Q: What does r²SCAN+rVV10 give for the reaction O-HfI3* + H2O + H2O → O-HfI2(OH)* + HI + H2O (co-reactant's ligand exchange; following O-H* + HfI4 → O-HfI3* + HI; the grafted Hf is bonded to one O and one OH of the surface) on OH-terminated α-cristobalite SiO₂(101), 4.9 single SiOH/nm² (in-plane supercell area 1.63 nm²) (remark: not checked against measurements)?
A: The co-adsorption energy of both molecules before reaction, negative if bound is -1.85 eV and the energy change on going from the separated reactants to the separated products is 0.05 eV.

Q: What does rev-vdW-DF2//r²SCAN+rVV10 give for the etch step (*Si)Si(OH)3 + H2O(g) + NH3(g) → *SiH + NH3(g) + Si(OH)4(g) (H2O breaking the last Si-Si back bond, with NH3 as the proton's relay; once the site has reacted with 2 H2O) on Si(100)-(2×1) slab fully H-capped at the dimers, one H per dimer atom (1.18 nm² slab cell) (remark: not checked against measurements)?
A: The co-adsorption energy of both molecules before reaction (negative if bound) is -0.99 eV, the energy change of reaction, separated reactants to products after desorption is -0.99 eV, the reaction energy with products still adsorbed, relative to the separated reactants is -1.59 eV and the energy required to desorb both product molecules into the gas phase is 0.60 eV.